Computed values

## LiNbO3-type TiMnO$_{3}$, at 7.5 gigapascals
LDA+U results
theoretical E$_{g}$ (direct): 2.080 eV

## rhombohedral MnZrO$_{3}$ (R3c), biaxially strained by -0.75% in the (0001) plane
DFT-HSE06 results
theoretical bandgap energy: 4.52 eV

## B-Ta$_{2}$O$_{5}$
DFT-PBEsol results
effective mass of electrons: 1.75 mₑ

## B2SbAs (Cm), Cm order with 56% unlike pairs
PET-MAD-S 1.6 (machine-learned potential) results
energy difference ΔE with respect to the Cm arrangement having 44% dissimilar-atom pairs: -8.329 meV atom⁻¹

## cubic BaSiBr$_{6}$ (Fm$\bar{3}$m)
DFT-PBEsol results
static relative permittivity: 9.8

## tetragonal Co$_{3}$Pt$_{2}$Si$_{5}$ (P4/mmm)
r²SCAN+rVV10 results
average volume per atom: 11.9 Å³/atom

## C7H4F2Se (P21/m)
rVV10 results
lowest optical-branch frequency at the BZ center (negative for an imaginary mode): 22.77 cm-1

## PuFe3B2 (P6/mmm)
MACE-MPA-0 (machine-learned potential) results
bulk elastic modulus: 229 GPa